When TaVCo₄(110) surface (space group F-43m) is calculated with r²SCAN, the surface energy γ is 2.81 J m-2.
We ran Boltzmann equation in r2SCAN on Cr2UO6 (space group P-31m) (temperature: 300, grain: 20) (remark: without scattering by spins) and found that its directionally averaged lattice thermal conductivity κ_L at 300 K from the r2SCAN phonon BTE is 23.49 W m⁻¹ K⁻¹, its 300 K lattice thermal conductivity (LTC) in the lowest-κ direction from r2SCAN Boltzmann transport calculations is 22.93 W m⁻¹ K⁻¹, its ratio of maximum to minimum directional lattice thermal conductivity at 300 K from the Boltzmann transport equation with the r2SCAN functional is 1.07 and its isotropically averaged lattice contribution to the thermal conductivity at 300 K for a crystallite size of 20 nm (Boltzmann equation, r2SCAN functional) is 6.65 W m⁻¹ K⁻¹.